{"formula": "K4Li2AsP", "sg": "Amm2", "xc": "HSE06@PBE", "computed band gap [eV]": 1.38}
{"formula": "L12 AuPd3", "sg": "Pm-3m", "xc": "PW91", "density of states within about 0.2 eV of the Fermi level [states/eV per atom]": 1.270, "mean Fermi velocity [10⁵ m/s]": 2.844}